a mean-field microkinetic model on r²SCAN+rVV10//rev-vdW-DF2 (worse than guessing on published processes) run on thermal ALD of Ir on Ir(111) from IrH(PF3)4, then N2H4, doses: 10 Pa for 2 s then 100 Pa for 10 s, with 5 s purges (remark: this model missed its lab check; unlimited, CVD-like growth from an endless supply of gas; not yet steady) finished: net growth per cycle (GPC) of Ir at 200 °C = 0.40 atoms/nm², net growth per cycle (GPC) of Ir at 300 °C = 0.39 atoms/nm²